First-principles data

Compound	Space group	Case	Theory	Calculated band gap [eV]	expt.
FeB	Pnma	on the lattice of VB	PBEsol+SOC	0.0	unstrained FeB (Pnma): band gap = 0 eV (a metal, no gap)
K₂AlInO₄	P2/m	-	DD-RSH-CAM+SOC	6.1	-
Rb₂H₂Te	C2/c	+0.8% biaxial strain in the (100) plane	HSE06	3.8	-
TiIn	P4/mmm	on the lattice of MnIn	PBEsol	0.0	-